{"formula": "Sn4VTaS2Se10", "case": "2D form", "xc": "PET-OMat-S (machine-learned potential)", "enthalpy of mixing from the two-dimensional end members VSn2SSe5 and TaSn2SSe5 of the same structure type [meV atom⁻¹]": -3.423}